Simulation summary

HgSiN (space group P-3m1) (wavelength: 633, thickness: 10) was studied in r2SCAN+rVV10, for the best-conducting or the mean polarisation, where its first plasmon energy E_p (best-conducting or mean polarisation) equals 4.29 eV.
Within r2SCAN, for the best-conducting or the mean polarisation, Bi3Li4 (space group Immm) (wavelength: 633, thickness: 10) is found to have a first plasmon energy E_p (best-conducting or mean polarisation) of 3.64 eV.
Within r2SCAN, for the best-conducting or the mean polarisation, Zn3Ta2Se3 (space group Pmc21) (wavelength: 555, thickness: 200) (remark: above a zero of ε1 at 1.02 eV that is too damped to count) is found to have a first plasmon energy E_p (best-conducting or mean polarisation) of 17.83 eV.
Within r2SCAN, for the best-conducting or the mean polarisation, Ga2LiMg (space group P4_2/mnm) is found to have a first plasmon energy E_p (best-conducting or mean polarisation) of 12.83 eV.
Cu2SCl (space group Pmn21) was studied in r2SCAN, for the best-conducting or the mean polarisation, where its first plasmon energy E_p (best-conducting or mean polarisation) equals 1.80 eV.
Mg3N20ScTi15 (space group R3m) was studied in r2SCAN, for the best-conducting or the mean polarisation (remark: above a zero of ε1 at 1.73 eV that is too damped to count), where its first plasmon energy E_p (best-conducting or mean polarisation) equals 12.36 eV.
PSeSn2 (space group R-3m) was studied in r2SCAN, for the best-conducting or the mean polarisation, where its first plasmon energy E_p (best-conducting or mean polarisation) equals 1.14 eV.
Within PBEsol, for the best-conducting or the mean polarisation, FN2Nb2O (space group Cmmm) (wavelength: 633, thickness: 10) is found to have a first plasmon energy E_p (best-conducting or mean polarisation) of 1.78 eV.